- restructured form of adsorbate-free C54-TiSi2(001) after adsorbing 7.7 Br per nm², removal of one surface atom as TiBr(g), 1.57 nm² surface cell: rev-vdW-DF2//r2SCAN+rVV10 (remark: not checked against measurements; a rebuilt layer, which a real surface needn't reach; an upper bound) removal energy at the easiest site found, with any ligands taken from the surface 5.76 eV